{"compound": "non-crystalline Ga-Zn oxide of metal composition Ga:Zn = 5:1", "system": "Zn atom (bonded to 4 O; 3.26 Å from the defect) at an O vacancy with one H 2.1 Å away (charge -1; as H on metal; the missing O was bonded to 3 Ga; the metals nearest to the vacant site are Ga at 1.5 Å, Ga at 1.6 Å, Ga at 2.1 Å, Ga at 3.2 Å and Zn at 3.3 Å)", "method": "r2SCAN", "remark": "such values missed their lab check; a learned potential made the glass; metals trap two of the electrons", "quadrupole coupling C_Q of ⁶⁷Zn [MHz]": -13.6, "field-gradient asymmetry η": 0.24}